Calculated properties

* an O vacancy with added 2 H near the interface of amorphous SiO2 on amorphous InGaZnO4, 5.6 Å into the amorphous SiO2 from interface 2: TASK (remark: one site in one model; the passivant doesn't stay bonded at the defect; includes a wider rearrangement of the stack; an unsure charge correction; its depth differs with its charge; the same calculation in HSE06 missed its lab check) (+4/0) charge transition level above the VBM of amorphous InGaZnO4 1.46 eV